Calculated properties

formula & symmetry & system & functional & remark & change in unrelaxed cleavage energy per Ir atom with respect to the pristine crystal [eV] & critical cleavage stress σc for rigid separation [GPa] & change in peak cohesive stress (σ_max − σ_max,pure)/σ_max,pure [%] \\
\hline
aluminum & Fm-3m & decohesion at a (111) layer of iridium atoms substituting for aluminum, Γ_Ir = 3.63 nm⁻² (1 per 4 primitive 2D cells), cell charge q = 0, cleaved between atomic planes spaced by 2.30 Å & r²SCAN & not checked against measurements & 0.56 & 16.7 & 22.7 \\